DFT results

ordered Mg0.75Zn0.25O (P-6m2, #187), uniaxial [11-20] strain of +3% by r2SCANh -> calculated min. direct gap 4.142 eV
ordered Sc0.25In0.25Al0.5N (C2/m, #12), biaxially strained by +1% in the (001) plane by HSE -> calculated min. direct gap 3.239 eV
Sr2CN2BrI (Cm), on the lattice of Ba2CN2BrI by PBEsol+D3 -> calculated min. direct gap 3.585 eV
CN (Pnnm), +2.4% biaxial strain in the (010) plane, other dimensions held by EV93 (remark: doubtful: the cell may not be fully relaxed) -> calculated min. direct gap 4.031 eV
BiLi2O6Ta (R3, #146), biaxially strained by +1.5% in the (0001) plane by DFT-LDA -> calculated min. direct gap 1.810 eV
sphalerite zinc(II) selenide, uniaxial [110] strain of +3% by HSE -> calculated min. direct gap 2.300 eV; vs lab value: unstrained ZnSe (F-43m): band gap = 2.8 eV (0 K)
Hf3S8Sr2 (C2/m, #12), at a pressure of 6 GPa by DD-r2SCANH -> calculated min. direct gap 2.942 eV
K3SbTe3 (R3m) by HLE17 -> calculated min. direct gap 1.284 eV